{"formula": "CsAgF3", "sg": "I4/mcm", "case": "(100) surface, 12.6 Å film", "xc": "DFT (PBEsol)", "work function φ [eV]": 6.22}
{"formula": "Ga2TeSe", "case": "neutral Ga vacancy (site 2 of 6) in a sheet, 36-atom cell", "xc": "DFT (PBE)", "work function φ [eV]": 5.31}
{"formula": "rhombohedral Bi", "sg": "R-3m", "case": "(11-20) surface, 13.8 Å film", "xc": "RPBE", "work function φ [eV]": 3.94, "observed": "Bi (A7, R-3m): work function = 4.36 eV (photoelectric)"}
{"formula": "NiCu2(100) surface", "sg": "Immm", "case": "6.2 Å film", "xc": "DFT-LDA", "work function φ [eV]": 4.90}